{"formula": "wurtzite GaN with Sc on 16.7% of the cation sites", "case": "stress-free, one quasi-random Ga40Sc8N48 cell", "xc": "HSE06 on r²SCAN+rVV10 geometries", "remark": "this method missed its lab check", "calculated band gap (counting any defect levels) [eV]": 3.56}
{"formula": "polar orthorhombic (Pca21) HfO2 with N on 3.12% of the anion sites and compensating vacancies on 1.56% of the O sites", "case": "(001) film at +2% biaxial strain, Hf32O61N2 cell", "xc": "r2SCAN meta-GGA", "remark": "not checked against measurements", "calculated band gap (counting any defect levels) [eV]": 3.69}